First-principles data

DFT-PBEsol gives BaIr2Ga5 [Immm] an electronic density of states near the Fermi level (within about 0.2 eV) of 0.445 states/eV per atom. DFT-PBEsol predicts that the Mn-Co-In compound MnCo4In3 [R-3m] (+1.5% biaxial strain parallel to (0001)) has a volume of 14.0 Å³ per atom. DFT-PBEsol predicts that lithium magnesium cadmium arsenide (Li2MgCdAs2) [P-4m2] (remark: without LO-TO splitting) has a highest phonon wavenumber at q = 0 (without LO–TO splitting) of 373 cm^-1. PET-MAD-S 1.6 (machine-learned potential) predicts that hafnium zirconium palladium arsenide (HfZr2Pd4As4) [Pm] (uniaxially strained by +0.75% along [001]) has an energy relative to the unstrained structure of 0.480 meV atom⁻¹ and an axial stress under uniaxial loading (tensile positive) of 1.069 GPa. DFT (r2SCAN) predicts that CuZr [Cm] has a volume of 17.4 Å³ per atom. vdW-DF-cx gives La3Rh4Sn4 [Immm] (remark: doubtful: it includes the strain energy of another functional's geometry) a formation energy from the elements of -0.67 eV atom⁻¹. hybrid DFT (HSE06) gives Mg2AgBr5 [Cmcm] a theoretical density of 4.097 g/cm^3, an average nearest-neighbor distance of 2.621 Å, a unit cell dimension a of 5.166 Å, a lattice parameter b of 13.02 Å, a unit cell dimension c of 13.40 Å and a mean distance between the Br site and its first-shell neighbors of 2.672 Å. MGGAC predicts that Cs2NaScCl6 [P4/mmm] (P4/mmm order with 67% unlike pairs) has a computed energy gap of 3.96 eV.